compound & symmetry & functional & remark & enthalpy of formation [eV per atom] \\
\hline
intermetallic PtNi$_8$ & I4/mmm, No. 139 & DFT (r2SCAN) & - & 0.0 \\
intermetallic Nb$_4$VRu & P4/mmm, No. 123 & BLYP & doubtful: it includes the strain energy of another functional's geometry & -0.1 \\